Simulation summary

According to evGW0@r²SCAN, ordered BaZr0.5Hf0.5O3 [#225] has a calculated lowest direct band-gap energy E_dir of 5.203 eV.